Simulation summary

Formula; Case; Method; Remark; Result
iPrOH adsorbed on fluorinated rutile SnO2(110), with 4.7 terminal F and 4.7 bridging F per nm²; adsorbed without dissociation, 0.78/nm²; RPBE-D3//r2SCAN+rVV10; "not checked against measurements; depends on the slab's thickness"; adsorbate binding energy E_b (more negative = stronger binding) -0.54 eV
Si; Te substitutional neighboring a Bi substitutional, N↑ − N↓ equivalent to 0 μB at q = +1 and 1 μB at q = 0; r²SCAN; "it has rearranged away from the named sites; depends on the cell's size; this method missed its lab check"; "transition level ε(0/1+) measured from the VBM 0.70 eV; transition level ε(0/1+) measured down from the CBM 0.07 eV"
amorphous mixed oxide of indium, gallium and zinc in the atomic proportions 1:1:4; "Ga atom (bonded to 4 O; 3.97 Å from the defect) (the higher in coupling of 2 such) at an O vacancy with one H 4.2 Å away (charge -1; as H on metal; the missing O was bonded to 4 Zn; the metals nearest to the vacant site are Zn at 1.5 Å, Zn at 1.7 Å, In at 2.1 Å, Zn at 2.7 Å and Zn at 3.3 Å)"; LAK on r2SCAN geometries; "such values missed their lab check; a learned potential made the glass; it may ionize in a larger cell; metals trap two of the electrons, and in HSE06 such forms are almost never as stable as charge +1"; ⁷¹Ga NMR quadrupolar coupling parameter C_Q 15.2 MHz
polar o-Hf0.5Zr0.5O2 with 12.5% of the cations replaced by Ho and 3.12% of the O sites left vacant as compensation; unstressed, one Hf14Zr14Ho4O62 SQS, uniform polarization inversion, SA-type oxygen displacement across the cation planes, Pbcm structure on the path; r2SCAN+rVV10; -; "mean distance moved by the anions relative to the cations 0.773 Å; path-averaged effective charge of an anion -2.01 e"
SiH3(CH3) + H2O → SiH2(OH)(CH3) + H2 (in water); undissociated species, c = 1 mol/L, pure H2O as implicit solvent only; LC-ωPBE-D3(BJ)/SMD//B3LYP-D4; checked against only a few measurements; Gibbs free energy change for the reaction at 25 °C -61.5 kJ/mol
orthorhombic (Pca2_1) Hf0.5Zr0.5O2(001) ferroelectric capacitor with Mo(110) electrodes at zero bias; 8-cation-plane ordered-alloy film, bcc Mo electrodes strained to the film's in-plane lattice, abrupt monodomain model, P referenced to cubic fluorite, top electrode's interfacial plane replaced by Nb, polarization directed away from the top interface; LDA on r2SCAN+rVV10 geometries; not checked against measurements; out-of-plane electric field in the film (negative when opposite to the polarization) 3.1 MV/cm
orthorhombic Sb2Se3; substitutional Bi impurity at the Sb site, 4c Wyckoff site, 6 Se neighbors, mean distance 2.95 Å; DD-RSH-CAM; -; "nearest-neighbour Bi–Se distance, charge state +2 2.79 Å; Δr(Bi) from the lattice site, q = +2 0.51 Å; nearest-neighbour Bi–Se distance, charge state 0 2.77 Å; Δr(Bi) from the lattice site, q = 0 0.12 Å"
amorphous Ga-Zn oxide (Ga:Zn = 1:5); "Zn atom (bonded to 5 O; 3.85 Å from the defect) at an O vacancy with one H 2.6 Å away (charge -1; as H on metal; the missing O was bonded to 1 Ga and 2 Zn; the metals nearest to the vacant site are Zn at 1.4 Å, Zn at 1.5 Å, Zn at 1.8 Å, Ga at 2.5 Å and Zn at 2.9 Å)"; r²SCAN; "such values missed their lab check; a learned potential made the glass; it may ionize in a larger cell; metals trap two of the electrons, and in HSE06 such forms are almost never as stable as charge +1; the sign means little, as η is near 1"; "⁶⁷Zn quadrupole coupling constant (C_Q) 12.3 MHz; electric field gradient asymmetry parameter 0.94"